Simulation summary

With r²SCAN+rVV10, we obtain for Rh_6 on hydroxylated m-HfO2(-111) (2.3 terminal and 2.3 bridging OH groups per nm²) (remark: this method missed its lab check; reactions weren't searched for, so a lower one may exist) an energy of a form that breaks surface bonds, relative to the lowest intact form of 1.09 eV. Calculations on a supported Al_4 cluster on θ-TaN(0001) terminated by a complete NH layer at the next N positions with DFT-PBEsol (remark: an idealized termination; the same calculation in r2SCAN+rVV10 missed its lab check; reactions weren't searched for, so a lower one may exist) yield an energy of a form that breaks surface bonds, relative to the lowest intact form of -2.22 eV.